Calculated properties

Within r²SCAN, Al24Ge4O48SnTc [Cm, No. 8] is found to have a shear modulus of 102 GPa and a Young's modulus of 260 GPa.
Ag2GaO4 [I41/amd, No. 141] was studied in r²SCAN, where its shear modulus equals 26 GPa and its Young's modulus equals 70 GPa.
ThGe [P63/mmc] was studied in r²SCAN, where its shear modulus equals 43 GPa and its Young's modulus equals 111 GPa.
Within r²SCAN, Ba6N6OOs2 [R-3, No. 148] is found to have a shear modulus of 27 GPa and a Young's modulus of 70 GPa.
Mg5SSe3Te [P3m1, No. 156] was studied in r²SCAN, where its shear modulus equals 44 GPa and its Young's modulus equals 108 GPa.
Zn6InAl8Sb9Te6 [C2] was studied in r²SCAN+rVV10, where its shear modulus equals 28 GPa and its Young's modulus equals 70 GPa.
NiPdSn2Zr2 [P-4m2, No. 115] was studied in r²SCAN, where its shear modulus equals 70 GPa and its Young's modulus equals 178 GPa.
Within r²SCAN+D4, H2HfO6Te [P1, No. 1] is found to have a shear modulus of 36 GPa and a Young's modulus of 93 GPa.
Within r²SCAN, AcInLa4Ni2Pd2 [P2/m, No. 10] is found to have a shear modulus of 18 GPa and a Young's modulus of 48 GPa.
Within r²SCAN, AsHf4N4Te [Pmmm, No. 47] is found to have a shear modulus of 51 GPa and a Young's modulus of 135 GPa.
TlGa3Mo3O11 [P63mc] was studied in r²SCAN, where its shear modulus equals 88 GPa and its Young's modulus equals 228 GPa.
Within r²SCAN, Na3Y4AgSe6S2 [P2/m] is found to have a shear modulus of 25 GPa and a Young's modulus of 63 GPa.
C3Lu2Y2 [C2, No. 5] was studied in r²SCAN+rVV10, where its shear modulus equals 36 GPa and its Young's modulus equals 95 GPa.
Al3Ge2Pt6Si [P21, No. 4] was studied in r²SCAN, where its shear modulus equals 59 GPa and its Young's modulus equals 158 GPa.
Within r²SCAN, AlCoNb [P4122, No. 91] is found to have a shear modulus of 101 GPa and a Young's modulus of 254 GPa.
Within r²SCAN, Ti2TaC2N [P-3m1] is found to have a shear modulus of 213 GPa and a Young's modulus of 516 GPa.
Al2As8Cd3Sn3 [I-43m, No. 217] was studied in r²SCAN+rVV10, where its shear modulus equals 26 GPa and its Young's modulus equals 69 GPa.
Within r²SCAN+rVV10, Gd3O7Ru [Cmcm, No. 63] is found to have a shear modulus of 82 GPa and a Young's modulus of 208 GPa.
Within r²SCAN, ilmenite-type CaPbO3 [R-3] is found to have a shear modulus of 48 GPa and a Young's modulus of 127 GPa.
Fe2MnO24P6SbV [R3, No. 146] was studied in r²SCAN+U, where its shear modulus equals 43 GPa and its Young's modulus equals 103 GPa.
Within r²SCAN+rVV10, BiAl2Te4 [P-4n2] is found to have a shear modulus of 10 GPa and a Young's modulus of 25 GPa.
Within r²SCAN, AcNi5 [P6/mmm] is found to have a shear modulus of 55 GPa and a Young's modulus of 145 GPa.
Within r²SCAN, TaCoSi [F-43m] is found to have a shear modulus of 126 GPa and a Young's modulus of 317 GPa.
Within r²SCAN, Ti14W4B4C17 [P-3m1] is found to have a shear modulus of 184 GPa and a Young's modulus of 453 GPa.